Simulation summary

Q: What does DD-RSH-CAM with spin-orbit coupling give for Pb(OH)2 in Fdd2?
A: The theoretical excess of the least direct gap over the band gap by DD-RSH-CAM is 0.01 eV.